DFT results

According to r²SCAN, Mg4PdGa (space group C2/c) has an E_form of -0.30 eV/atom.